formula; space group; theory; ρ × λ (worst axis) [×10⁻¹⁶ Ω m²]
La7Fe4C9; C2/m; r2SCAN meta-GGA; 132
Ga2Ni4Ba3; C2/m, monoclinic; r2SCAN meta-GGA; 60.7
Nb3Ta2B6; Cmmm, orthorhombic; r2SCAN meta-GGA; 14.9
CrVTi; Cmcm, orthorhombic; r2SCAN meta-GGA; 25.7
Ru12Ca2P7; P-6, hexagonal; r2SCAN meta-GGA; 82.5
RuMgLa2; Cmcm, orthorhombic; r²SCAN+rVV10; 32.4
Ca2PtP; Amm2; r2SCAN meta-GGA; 34.9
Ca6As2ON; P4/mmm, tetragonal; r2SCAN meta-GGA; 44.4